{"formula": "Rb3Li2HgF8", "sg": "P-3m1, No. 164", "xc": "r2SCAN", "V_zz at the Hg nucleus [×10²¹ V/m²]": -4.81, "(V_xx − V_yy)/V_zz at the Hg site": 0.00}